Simulation summary

SrCa2Te3 (Immm), N on Te's site, site 4j at 0.5 0 0.17 by r²SCAN+rVV10 with HSE06 band edges → transition level ε(0/-) measured from the VBM 0.54 eV, transition level ε(0/-) measured down from the CBM 1.78 eV
Cs2RbGe2Br7 (#12), Ba substitutional on Rb (Ba_Rb) by DD-RSH-CAM → transition level ε(+/0) measured from the VBM 2.35 eV, transition level ε(+/0) measured down from the CBM 0.00 eV
silver magnesium indium telluride AgMg2InTe4 (#121), Mg antisite on the Ag site (Mg_Ag) by hybrid DFT (HSE06) (remark: further charges may be stable) → transition level ε(+/0) measured from the VBM 2.03 eV, transition level ε(+/0) measured down from the CBM 0.03 eV
brannerite-type magnesium metavanadate (#12), Cr substitutional on Mg (Cr_Mg) by hybrid DFT (HSE06) (remark: further charges may be stable) → transition level ε(4+/+) measured from the VBM 0.75 eV, transition level ε(4+/+) measured down from the CBM 3.41 eV, transition level ε(+/0) measured from the VBM 3.22 eV, transition level ε(+/0) measured down from the CBM 0.94 eV, transition level ε(0/-) measured from the VBM 3.61 eV, transition level ε(0/-) measured down from the CBM 0.54 eV
BiInS3 (P21/m), Mg on In's site by r²SCAN+rVV10 with HSE06 band edges → transition level ε(+/-) measured from the VBM 0.29 eV, transition level ε(+/-) measured down from the CBM 1.68 eV
Mg2CdS3 (Fdd2), Li on Cd's site by DD-RSH-CAM → transition level ε(+/-) measured from the VBM 1.42 eV, transition level ε(+/-) measured down from the CBM 3.05 eV
Cu4Zr7S16 (R3m), S vacancy, site 9b at 0.17 0.83 0.02 by hybrid DFT (HSE06) (remark: further charges may be stable) → transition level ε(2+/+) measured from the VBM 1.06 eV, transition level ε(2+/+) measured down from the CBM 0.03 eV, transition level ε(+/0) measured from the VBM 1.09 eV, transition level ε(+/0) measured down from the CBM 0.00 eV
brownmillerite Sr2In2O5 (#46), O self-interstitial (O_i) by r²SCAN with HSE06 band edges (remark: further charges may be stable) → transition level ε(-/2-) measured from the VBM 1.00 eV, transition level ε(-/2-) measured down from the CBM 1.30 eV
ordered Hf0.5Ti0.5O2 (#88), O vacancy (V_O) by r²SCAN with HSE06 band edges (remark: further charges may be stable) → transition level ε(2+/+) measured from the VBM 3.48 eV, transition level ε(2+/+) measured down from the CBM 1.49 eV, transition level ε(+/0) measured from the VBM 3.85 eV, transition level ε(+/0) measured down from the CBM 1.12 eV
anatase (titania), complex formed by a N substitutional on O and a F substitutional on O (N_O–F_O) by DFT (r2SCAN) (remark: F_O–N_O(+6) has rearranged away from the named sites; F_O–N_O(+6) may not be converged) → transition level ε(6+/0) measured from the VBM 1.26 eV
zircon-type hafnium orthosilicate, complex formed by a H interstitial defect and a N substitutional on O (H_i–N_O) by DFT (r2SCAN) (remark: N_O–H_i(-2) is lower with its parts further apart) → transition level ε(0/2-) measured from the VBM 5.13 eV
LiZn(CO3)(OH) (#31), Li vacancy (V_Li) by r²SCAN with HSE06 band edges (remark: further charges may be stable) → transition level ε(0/-) measured from the VBM 1.91 eV, transition level ε(0/-) measured down from the CBM 4.01 eV
CdGaON (#29), O vacancy (V_O) by DD-RSH-CAM (remark: further charges may be stable) → transition level ε(2+/0) measured from the VBM 1.35 eV, transition level ε(2+/0) measured down from the CBM 0.73 eV
SnO (Pmn21), C on O's site by DD-RSH-CAM (remark: further charges may be stable) → transition level ε(4+/3+) measured from the VBM 0.26 eV, transition level ε(4+/3+) measured down from the CBM 2.15 eV, transition level ε(3+/2+) measured from the VBM 0.47 eV, transition level ε(3+/2+) measured down from the CBM 1.94 eV, transition level ε(2+/+) measured from the VBM 0.74 eV, transition level ε(2+/+) measured down from the CBM 1.67 eV
gallium(III) nitride (GaN), Bi substitutional on Ga (Bi_Ga) by r²SCAN with HSE06 band edges (remark: further charges may be stable) → transition level ε(2+/+) measured from the VBM 1.22 eV, transition level ε(2+/+) measured down from the CBM 1.98 eV, transition level ε(+/0) measured from the VBM 1.96 eV, transition level ε(+/0) measured down from the CBM 1.24 eV
clinopyroxene zinc metasilicate (#15), O vacancy (V_O), Wyckoff site 8f, x = 0.12, y = 0.09, z = 0.64 by r²SCAN with HSE06 band edges (remark: further charges may be stable; From another starting structure this defect rearranged the whole cell, so a lower form exists, its energies are upper limits, and its levels may be wrong) → transition level ε(2+/0) measured from the VBM 3.13 eV, transition level ε(2+/0) measured down from the CBM 2.41 eV